Mn0.5Cr1.5B (space group I4/mcm), random alloy by r²SCAN → mean absolute spin magnetic moment within Mn atomic spheres 2.06 μ_B, mean absolute spin magnetic moment within Cr atomic spheres 0.56 μ_B